Compound  Space group  System  Method  Remark  Result
RbKPtTe₂  Imm2  (100) surface plane, 8.0 Å thin film  DFT-r2SCAN  -  average nearest-neighbour interatomic distance 2.947 Å; film thickness (nucleus to nucleus) 6.706 Å; minimum interatomic distance 2.541 Å
ordered Sn₀.₅Ge₀.₅Te  Cm  (010) surface plane, 6.4 Å thin film  DFT-PBEsol  -  average nearest-neighbour interatomic distance 2.760 Å; film thickness (nucleus to nucleus) 4.357 Å; minimum interatomic distance 2.559 Å
SrMgAg₅  -  (100) slab, around 7 angstroms thick, outermost silver swapped out for gold  DFT-PBEsol  -  average nearest-neighbour interatomic distance 2.785 Å; out-of-plane distance between the outermost atoms 5.883 Å; shortest interatomic distance between a substituted site and the remainder of the film 2.742 Å
Nb₅W₄Al  P4/mmm  (101) surface plane, 9.5 Å thin film  DFT-r2SCAN  -  average nearest-neighbour interatomic distance 2.698 Å; film thickness (nucleus to nucleus) 8.945 Å; minimum interatomic distance 2.606 Å
Ta₅Mo  P3̄m1  (101̄0) surface plane, 15.9 Å thin film  DFT-r2SCAN  -  average nearest-neighbour interatomic distance 2.766 Å; film thickness (nucleus to nucleus) 14.52 Å; minimum interatomic distance 2.637 Å
KBr₃ (potassium tribromide)  P1̄  (001) surface plane, 14.0 Å thin film  DFT-PBEsol  -  average nearest-neighbour interatomic distance 2.729 Å; film thickness (nucleus to nucleus) 12.73 Å; minimum interatomic distance 2.522 Å
WRuNiSi₃  R3m  (112̄0) surface plane, 3.9 Å thin film  DFT-r2SCAN  -  average nearest-neighbour interatomic distance 2.293 Å; film thickness (nucleus to nucleus) 2.074 Å; minimum interatomic distance 2.222 Å
YbNi₂Si₂  I4/mmm  (100) surface plane, 3.9 Å thin film  DFT-r2SCAN  -  average nearest-neighbour interatomic distance 2.347 Å; film thickness (nucleus to nucleus) 2.327 Å; minimum interatomic distance 2.247 Å
K₂Ni₃Se₄  Fddd  (010) surface plane, 5.2 Å thin film  DFT-r2SCAN  -  average nearest-neighbour interatomic distance 2.447 Å; film thickness (nucleus to nucleus) 3.389 Å; minimum interatomic distance 2.162 Å
Hg₃STe₂  Cmc2₁  (010) surface plane, 7.7 Å thin film  DFT-r2SCAN  -  average nearest-neighbour interatomic distance 2.604 Å; film thickness (nucleus to nucleus) 5.722 Å; minimum interatomic distance 2.444 Å
Ta₅Mn₄Fe  P4/mmm  (101) surface plane, 8.9 Å thin film  DFT-r2SCAN  -  average nearest-neighbour interatomic distance 2.619 Å; film thickness (nucleus to nucleus) 8.852 Å; minimum interatomic distance 2.514 Å
Mg₂PtSn  P4/mmm  (110) surface plane, 8.9 Å thin film  DFT-r2SCAN  -  average nearest-neighbour interatomic distance 2.752 Å; film thickness (nucleus to nucleus) 7.002 Å; minimum interatomic distance 2.584 Å
Ir2Si  Pnma  (010) surface, 6.0 Å film  DFT-r2SCAN  -  average nearest-neighbour interatomic distance 2.413 Å; film thickness (nucleus to nucleus) 4.042 Å; minimum interatomic distance 2.374 Å
PtSe₂ (platinum diselenide)  R3̄m  nanosheet, 5-layer-thick film  r²SCAN+rVV10  -  average nearest-neighbour interatomic distance 2.509 Å; out-of-plane distance between the outermost atoms 24.89 Å; average spacing between neighboring layers 5.564 Å
GdCuIn  P6̄2m  (101̄0) surface plane, 12.8 Å thin film  DFT-PBEsol  -  average nearest-neighbour interatomic distance 2.789 Å; film thickness (nucleus to nucleus) 11.37 Å; minimum interatomic distance 2.703 Å
In₂Ge  Fm3̄m  (110) surface plane, 4.8 Å thin film  DFT-r2SCAN  doubtful  average nearest-neighbour interatomic distance 2.880 Å; minimum interatomic distance 2.880 Å